DFT results

Task: estimate the r2SCAN+rVV10 result for the reaction [C6H5S]* + MoCl5 → Cl* + [C6H5S]MoCl4 at a full inhibitor layer of benzenethiol (bound by PhSH + NH2* → C6H5S* + NH3; 3.4 per nm²), less one molecule per cell, on amorphous Si3N4 with 4.3 NH2 and 4.3 NH per nm² (1.16 nm² cell) (remark: not checked against measurements; from a constrained structure, not a true saddle; its edge-sharing tetrahedra may be unusually reactive; one patch of a glass that a learned potential made; the slab has a lower form).
Answer: transition-state energy (relative to the separated reactants) 0.92 eV and activation barrier (from the adsorbed state) 2.20 eV